DFT results

CoPdNi3 (space group R3m) / DFT (PBEsol) / min. optical phonon freq. at Γ (imag. as negative): 74.16 cm-1
CrRu3 (space group P63/mmc) / MGGAC / computed E_gap: 0.00 eV